First-principles data

PBE0-D3(BJ)//ωB97X-D3(BJ) gives the gas-phase dissociative electron attachment e⁻ + InMe2(NHtBu) → InMe(NHtBu)⁻ + CH3 (remark: not checked against measurements) a thermochemical threshold energy at 0 K of 1.13 eV.
B2GP-PLYP-D3(BJ)//ωB97X-D3(BJ) gives the gas-phase dissociative ionization e⁻ + TiCpBr → TiCp⁺ + Br + 2 e⁻ (remark: not checked against measurements) a thermochemical threshold energy at 0 K of 10.42 eV.
r²SCAN-D4//ωB97X-D3(BJ) predicts that the gas-phase dissociative electron attachment e⁻ + Ru(allyl)Br(CO)3 → RuBr(CO)3⁻ + allyl (remark: not checked against measurements) has a thermochemical threshold energy at 0 K of -0.56 eV.
ωB97M-V//ωB97X-D3(BJ) gives the gas-phase electron-impact dissociative ionization TaO₂Br + e⁻ → Br⁺ + TaO₂ + 2e⁻ (remark: not checked against measurements) a thermochemical threshold energy at 0 K of 15.64 eV.
CCSD(T)//ωB97X-D3(BJ) predicts that the gas-phase dissociative electron attachment e⁻ + AlH3(NCMe) → AlH2(NCMe) + H⁻ (NCMe: acetonitrile) (remark: not checked against measurements) has a thermochemical threshold energy at 0 K of 2.76 eV.
PBE0-D3(BJ)//ωB97X-D3(BJ) gives the gas-phase electron-impact dissociative ionization HfClBr + e⁻ → Br⁺ + HfCl + 2e⁻ (remark: not checked against measurements; includes a large, rough spin-orbit shift) a thermochemical threshold energy at 0 K of 16.34 eV.
ωB97M-V//ωB97X-D3(BJ) gives the gas-phase dissociative ionization e⁻ + ZnEt(CF3) → Zn(CF3)⁺ + C2H5 + 2 e⁻ (remark: not checked against measurements) a thermochemical threshold energy at 0 K of 11.11 eV.
CCSD(T)//ωB97X-D3(BJ) predicts that the gas-phase electron-impact dissociative ionization MoOFCl + e⁻ → F⁺ + MoOCl + 2e⁻ (remark: not checked against measurements; some of this molecule's thresholds have a large triples correction) has a thermochemical threshold energy at 0 K of 22.91 eV.